formula  space group  system  functional  remark  result
Si(GeH3)(SiH3)(OH)-GeH3 + HO2⁻ reaction in aqueous solution (Si–Ge bond oxidation, SiGe cluster model)  -  explicit solvation by 3 extra waters, 1 molar etchant, oxidation in more than one elementary step  ωB97M-V/SMD//B3LYP-D4  this method missed its lab check  ΔG_RC relative to isolated reactants (T = 25 °C) -13.9 kJ mol⁻¹; free energy of the Si–O bond-forming transition state TS1 relative to the isolated reactants at 25 °C 18.2 kJ mol⁻¹; free energy ΔG of the reaction intermediate referenced to infinitely separated reactants (adduct, 25 °C) -3.3 kJ mol⁻¹; ΔG(isolated reactants → TS2) at 25 °C (Ge-O formation, Si-Ge and O-O cleavage and H transfer in TS2) 18.1 kJ mol⁻¹; Gibbs free energy change from the separated reactants to the product complex at 25 °C -448.9 kJ mol⁻¹
Ga2O3 in the amorphous state  -  Ga atom (bonded to 4 O; to 5 O without the defect; 3.61 Å from the defect) at an O vacancy with one H 2.5 Å away (charge -1; as H on metal; the missing O was bonded to 3 Ga; the metals nearest to the vacant site are Ga at 1.1 Å, Ga at 1.6 Å, Ga at 2.5 Å, Ga at 3.1 Å and Ga at 3.4 Å)  LAK on r²SCAN geometries  such values missed their lab check; a learned potential made the glass; metals trap two of the electrons  NQCC C_Q for Ga-71 11.3 MHz
vacant oxygen site near the boundary between the Al2O3 overlayer and gallium-terminated GaAs(001)  -  0.1 Å into the amorphous Al2O3 from interface 1, the upper cation-terminated (001) face of GaAs against Al2O3  HSE06  one site in one model; one charge is only metastable; includes a wider rearrangement of the stack; a lower structure may be missing; this method missed its lab check  +2/0 trap level above the GaAs valence band edge 1.29 eV
HfO2  Pca21  N on O's site next to N on O's site, charge +1, spin 1/2, on the O site with 3 Hf at a mean 2.10 Å and the O site with 3 Hf at a mean 2.10 Å, about C1 symmetry, nucleus: Hf with 6 O at 2.10 to 2.31 Å and 1 N at 2.17 Å, 3.04 Å from the atom with the most spin  DD-PBE0 on HSE06 geometries  the electron may be partly the host's own; the isotropic part lacks core polarization  isotropic hyperfine coupling constant of ¹⁷⁷Hf 84.1 MHz; dipolar ¹⁷⁷Hf hyperfine coupling constant T (A∥ = a_iso + 2T) 6.95 MHz